Simulation summary

crystal & symmetry & functional & formation enthalpy [eV atom⁻¹] \\
\hline
Ta3W13 & Amm2, orthorhombic & DFT-PBEsol & -0.07 \\